Calculated properties

r2SCAN+U run on La3Mn2Sb3O14 (R-3m) finished: density = 6.29 g/cm³, energy above competing phases = -37 meV/atom
DFT (r2SCAN) run on Sr₄Hg₃Sb (I4/mmm) finished: density = 7.00 g/cm³, energy above competing phases = 27 meV/atom, cohesive energy = 2.15 eV/atom, states at Fermi level = 0.43 per eV per atom
DFT (r2SCAN) run on TiB (titanium monoboride) (Pnma) finished: density = 4.60 g/cm³, energy above competing phases = -19 meV/atom, cohesive energy = 6.33 eV/atom, states at Fermi level = 0.45 per eV per atom; vs measured: density 4.57 g/cm³, cohesive energy 279 kcal/mol (298 K)
DFT (r2SCAN) run on K₃In₂Te₄ (Pnnm) finished: density = 4.04 g/cm³, energy above competing phases = 47 meV/atom, cohesive energy = 2.74 eV/atom, states at Fermi level = 0.15 per eV per atom
DFT (r2SCAN) run on Lu₁₂Y₁₁NbO₂₆(O₂)₁₁ (P1) finished: density = 7.31 g/cm³, energy above competing phases = 54 meV/atom, cohesive energy = 6.53 eV/atom
hybrid DFT (HSE06) run on Sr7Bi16HgO48 (P-31m) finished: density = 7.21 g/cm³, energy above competing phases = 42 meV/atom
DFT (r2SCAN) run on Gd₂WO₆ (P2₁2₁2₁) finished: density = 8.15 g/cm³, energy above competing phases = 8 meV/atom, cohesive energy = 6.91 eV/atom
DFT (r2SCAN) run on Mn₅Rh₆Ga (Cmmm) finished: density = 9.58 g/cm³, energy above competing phases = -2 meV/atom, cohesive energy = 4.81 eV/atom, states at Fermi level = 0.51 per eV per atom